Calculated properties

Task: estimate the PBE result for Li₃Ag₃Sn₂ (space group R3m, No. 160).
Answer: density of states within about 0.2 eV of the Fermi level 0.258 states/eV per atom